First-principles data

PET-OMat-S+D3(BJ) (machine-learned potential) predicts that BiSbTe3 (#160) has a formation energy per atom of -0.17 eV atom⁻¹.